Computed values

| crystal | symmetry | functional | stiffness matrix element C44 [GPa] | Poisson's ratio from the Hill-averaged bulk and shear moduli | polycrystalline longitudinal sound velocity [km/s] | shear sound speed (polycrystalline) [km/s] | elastic-constant Debye temperature T$_D$ [K] |
|---|---|---|---|---|---|---|---|
| Mg$_2$Zn$_3$S$_4$Se | R3m | PET-OMAD-S (machine-learned potential) | 18.16 | 0.337 | 5.182 | 2.572 | 310.7 |